First-principles data

Crystal	Symmetry	Method	Result
BaGa₂Ge₂O₈	P2₁/c	r²SCAN	rms vibrational amplitude of Ba in the a direction at 298 K 0.093 Å; rms vibrational amplitude of Ba in the b direction at 298 K 0.091 Å; rms vibrational amplitude of barium in the c direction at 298 K 0.110 Å; rms vibrational amplitude of Ga in the a direction at 298 K 0.086 Å; rms vibrational amplitude of Ga in the b direction at 298 K 0.081 Å; rms vibrational amplitude of gallium in the c direction at 298 K 0.089 Å
CaMoN₃ (calcium molybdenum nitride)	C2/m	r²SCAN	rms vibrational amplitude of Ca in the a direction at 298 K 0.091 Å; rms vibrational amplitude of Ca in the b direction at 298 K 0.080 Å; rms vibrational amplitude of calcium in the c direction at 298 K 0.080 Å; rms vibrational amplitude of Mo in the a direction at 298 K 0.064 Å; rms vibrational amplitude of Mo in the b direction at 298 K 0.072 Å; rms vibrational amplitude of molybdenum in the c direction at 298 K 0.061 Å
CsK₂Sc(PO₄)₂	P3̄m1	r²SCAN	rms vibrational amplitude of phosphorus in the c direction at 298 K 0.079 Å; rms displacement of P perpendicular to c at 298 K 0.068 Å; rms vibrational amplitude of oxygen in the c direction at 298 K 0.128 Å; rms displacement of O perpendicular to c at 298 K 0.114 Å
matlockite-type strontium bromide fluoride	P4/nmm	r²SCAN	rms vibrational amplitude of strontium in the c direction at 298 K 0.117 Å; rms displacement of Sr perpendicular to c at 298 K 0.092 Å; rms vibrational amplitude of bromine in the c direction at 298 K 0.119 Å; rms displacement of Br perpendicular to c at 298 K 0.112 Å; rms vibrational amplitude of fluorine in the c direction at 298 K 0.116 Å; rms displacement of F perpendicular to c at 298 K 0.104 Å
KSi₂N₃	Cmc2₁	r²SCAN	rms vibrational amplitude of N in the a direction at 298 K 0.061 Å; rms vibrational amplitude of N in the b direction at 298 K 0.063 Å; rms vibrational amplitude of nitrogen in the c direction at 298 K 0.062 Å
PdP₂O₇	P2₁/c	r²SCAN	rms vibrational amplitude of Pd in the a direction at 298 K 0.062 Å; rms vibrational amplitude of Pd in the b direction at 298 K 0.058 Å; rms vibrational amplitude of palladium in the c direction at 298 K 0.056 Å; rms vibrational amplitude of P in the a direction at 298 K 0.065 Å; rms vibrational amplitude of P in the b direction at 298 K 0.068 Å; rms vibrational amplitude of phosphorus in the c direction at 298 K 0.066 Å
CuCo₂(PO₄)₂	P1̄	r2SCAN+U	rms vibrational amplitude of Cu in the a direction at 298 K 0.068 Å; rms vibrational amplitude of Cu in the b direction at 298 K 0.079 Å; rms vibrational amplitude of copper in the c direction at 298 K 0.096 Å; rms vibrational amplitude of Co in the a direction at 298 K 0.089 Å; rms vibrational amplitude of Co in the b direction at 298 K 0.084 Å; rms vibrational amplitude of cobalt in the c direction at 298 K 0.077 Å
CoPd₂Te₂ (cobalt palladium telluride)	Ibam	r²SCAN	rms vibrational amplitude of Co in the a direction at 298 K 0.083 Å; rms vibrational amplitude of Co in the b direction at 298 K 0.081 Å; rms vibrational amplitude of cobalt in the c direction at 298 K 0.073 Å; rms vibrational amplitude of Pd in the a direction at 298 K 0.094 Å; rms vibrational amplitude of Pd in the b direction at 298 K 0.098 Å; rms vibrational amplitude of palladium in the c direction at 298 K 0.102 Å
Ba₄Gd₂Cd₃S₁₀ (barium gadolinium cadmium sulfide)	Cmc2₁	r2SCAN+rVV10	rms vibrational amplitude of Ba in the a direction at 298 K 0.091 Å; rms vibrational amplitude of Ba in the b direction at 298 K 0.108 Å; rms vibrational amplitude of barium in the c direction at 298 K 0.110 Å; rms vibrational amplitude of Gd in the a direction at 298 K 0.085 Å; rms vibrational amplitude of Gd in the b direction at 298 K 0.100 Å; rms vibrational amplitude of gadolinium in the c direction at 298 K 0.095 Å
As₂SeS₂	P2₁/c	r2SCAN+rVV10	rms vibrational amplitude of S in the a direction at 298 K 0.169 Å; rms vibrational amplitude of S in the b direction at 298 K 0.125 Å; rms vibrational amplitude of sulfur in the c direction at 298 K 0.114 Å
Zn₂GeF₈	C2/m	r²SCAN	rms vibrational amplitude of Zn in the a direction at 298 K 0.086 Å; rms vibrational amplitude of Zn in the b direction at 298 K 0.091 Å; rms vibrational amplitude of zinc in the c direction at 298 K 0.108 Å; rms vibrational amplitude of Ge in the a direction at 298 K 0.079 Å; rms vibrational amplitude of Ge in the b direction at 298 K 0.073 Å; rms vibrational amplitude of germanium in the c direction at 298 K 0.089 Å
Ba₂SrTe₃ (barium strontium telluride)	P3̄m1	r2SCAN+rVV10	rms vibrational amplitude of barium in the c direction at 298 K 0.111 Å; rms displacement of Ba perpendicular to c at 298 K 0.108 Å; rms vibrational amplitude of strontium in the c direction at 298 K 0.111 Å; rms displacement of Sr perpendicular to c at 298 K 0.111 Å; rms vibrational amplitude of tellurium in the c direction at 298 K 0.110 Å; rms displacement of Te perpendicular to c at 298 K 0.109 Å
LuMoO₄ (lutetium molybdenum oxide)	C2/c	r2SCAN+U	rms vibrational amplitude of O in the a direction at 298 K 0.077 Å; rms vibrational amplitude of O in the b direction at 298 K 0.075 Å; rms vibrational amplitude of oxygen in the c direction at 298 K 0.077 Å
BaNiTeO₆	P312	r2SCAN+U	rms vibrational amplitude of oxygen in the c direction at 298 K 0.093 Å; rms displacement of O perpendicular to c at 298 K 0.085 Å
K₃V(O₂)₄ (potassium tetraperoxovanadate(V))	I4̄2m	r²SCAN	rms vibrational amplitude of potassium in the c direction at 298 K 0.221 Å; rms displacement of K perpendicular to c at 298 K 0.131 Å; rms vibrational amplitude of vanadium in the c direction at 298 K 0.095 Å; rms displacement of V perpendicular to c at 298 K 0.092 Å; rms vibrational amplitude of oxygen in the c direction at 298 K 0.133 Å; rms displacement of O perpendicular to c at 298 K 0.132 Å
AgCuHgSiSe₄	I4̄	r²SCAN	rms vibrational amplitude of silicon in the c direction at 298 K 0.104 Å; rms displacement of Si perpendicular to c at 298 K 0.097 Å; rms vibrational amplitude of selenium in the c direction at 298 K 0.124 Å; rms displacement of Se perpendicular to c at 298 K 0.119 Å